Relaxed structures from a DFT study of hfac adsorbed on Ru(0001)

They can include metastable forms and reference structures, such as a clean host or a free molecule. Learned potentials proposed many of the starting structures, and made any amorphous part.

A slab (C5F6HO2Ru100), relaxed in rev-vdW-DF2 with the first 50 atoms held:
114
Lattice="13.5531 0 0 -6.7765 11.7373 0 0 0 25" pbc="T T F"
Ru 0 1.565 6
Ru 2.711 1.565 6
Ru 5.421 1.565 6
Ru 8.132 1.565 6
Ru 10.842 1.565 6
Ru -1.355 3.912 6
Ru 1.355 3.912 6
Ru 4.066 3.912 6
Ru 6.777 3.912 6
Ru 9.487 3.912 6
Ru -2.711 6.26 6
Ru 0 6.26 6
Ru 2.711 6.26 6
Ru 5.421 6.26 6
Ru 8.132 6.26 6
Ru -4.066 8.607 6
Ru -1.355 8.607 6
Ru 1.355 8.607 6
Ru 4.066 8.607 6
Ru 6.776 8.607 6
Ru -5.421 10.955 6
Ru -2.711 10.955 6
Ru 0 10.955 6
Ru 2.711 10.955 6
Ru 5.421 10.955 6
Ru 1.355 0.782 8.138
Ru 4.066 0.782 8.138
Ru 6.777 0.782 8.138
Ru 9.487 0.782 8.138
Ru 12.198 0.782 8.138
Ru 0 3.13 8.138
Ru 2.711 3.13 8.138
Ru 5.421 3.13 8.138
Ru 8.132 3.13 8.138
Ru 10.843 3.13 8.138
Ru -1.355 5.477 8.138
Ru 1.355 5.477 8.138
Ru 4.066 5.477 8.138
Ru 6.777 5.477 8.138
Ru 9.487 5.477 8.138
Ru -2.711 7.825 8.138
Ru 0 7.825 8.138
Ru 2.711 7.825 8.138
Ru 5.421 7.825 8.138
Ru 8.132 7.825 8.138
Ru -4.066 10.172 8.138
Ru -1.355 10.172 8.138
Ru 1.355 10.172 8.138
Ru 4.066 10.172 8.138
Ru 6.777 10.172 8.138
Ru 6.765 8.603 10.248
Ru 0.006 1.571 10.282
Ru 2.703 1.569 10.281
Ru 5.426 1.571 10.276
Ru 8.136 1.568 10.274
Ru 10.838 1.572 10.284
Ru -1.352 3.916 10.279
Ru 1.355 3.917 10.273
Ru 4.066 3.912 10.274
Ru 6.778 3.915 10.277
Ru 9.489 3.908 10.284
Ru -2.703 6.264 10.283
Ru 0.003 6.259 10.274
Ru 2.707 6.259 10.273
Ru 5.419 6.254 10.267
Ru 8.136 6.257 10.272
Ru -4.067 8.614 10.272
Ru -1.355 8.6 10.282
Ru 1.354 8.609 10.274
Ru 4.059 8.611 10.268
Ru -5.418 10.952 10.271
Ru -2.711 10.955 10.281
Ru 0.008 10.957 10.277
Ru 2.713 10.956 10.276
Ru 5.419 10.962 10.273
Ru 4.12 0.817 12.326
Ru 6.787 0.788 12.339
Ru 9.49 0.784 12.339
Ru 12.171 0.805 12.337
Ru 0.009 3.134 12.338
Ru 2.716 3.142 12.338
Ru 5.424 3.137 12.338
Ru 8.134 3.132 12.339
Ru 10.855 3.137 12.342
Ru 9.494 5.446 12.337
Ru -1.347 5.484 12.338
Ru 1.361 5.48 12.343
Ru 4.064 5.472 12.335
Ru 6.766 5.474 12.336
Ru 0.013 7.822 12.341
Ru 2.704 7.826 12.336
Ru 5.382 7.803 12.321
Ru -1.295 10.199 12.327
Ru 1.364 10.172 12.341
Ru 4.056 10.165 12.336
Ru 1.385 0.774 12.369
Ru 8.084 7.782 12.385
Ru -2.702 7.856 12.369
Ru 6.713 10.158 12.385
Ru -3.992 10.212 12.454
O -3.53 8.849 14.087
O -4.942 11.301 14.086
C -4.765 8.258 14.337
C -6.074 10.531 14.337
C 7.59 9.082 14.44
F 12.955 0.694 15.038
F 9.784 6.185 15.049
H 6.759 8.604 14.963
C 8.893 7.161 15.395
C 6.581 11.174 15.392
F 7.703 6.555 15.618
F 5.462 10.446 15.617
F -4.232 7.67 16.573
F -6.321 11.299 16.57
